Calculated properties

[r²SCAN] FeUSe3 [Cmcm, no. 63]: Se 4p-band center vs. VBM (occupied states) = -3.08 eV
[r²SCAN] HfCuAu [P4/mmm]: absorptive part of the interband relative permittivity at 0.5 eV = 31, absorptive part of the interband relative permittivity at 0.75 eV = 30, absorptive part of the interband relative permittivity at 1 eV = 34, absorptive part of the interband relative permittivity at 1.25 eV = 25, absorptive part of the interband relative permittivity at 1.5 eV = 20, absorptive part of the interband relative permittivity at 2 eV = 21
[r2SCAN+U shifted to the HSE06 gap] Na14Mn2O9 [P-3, no. 147]: n(E ⊥ c) at 589 nm = 1.84, refractive index n in the crystallographic c direction at λ = 589 nm = 1.85
[r²SCAN] CaGa2O4 [Ama2, no. 40]: energy separation between the two highest valence bands = 0.32 eV
[r²SCAN] Sc2HfZnN [P4/mmm]: compression modulus = 131 GPa
[r2SCAN+rVV10] C16H22N8NiO10 [P-1]: E above hull = 211 meV/atom, energy of cohesion = 4.75 eV atom⁻¹, D_calc = 1.76 g/cm^3
[HSE06] SrLaTcN4 [P21/m, no. 11]: calculated direct gap E_g^dir = 2.87 eV, calculated band gap with SOC = 2.85 eV
[r²SCAN] Y2CuSb [Amm2, no. 38]: Y 4d electron count per atom (filled states) = 2.1, occupied Y 4d band centre relative to E_F = -1.95 eV, Cu 3d electron count per atom (filled states) = 9.7, occupied Cu 3d band centre relative to E_F = -3.10 eV, Sb 5s electron count per atom (filled states) = 1.5, occupied Sb 5s band centre relative to E_F = -10.08 eV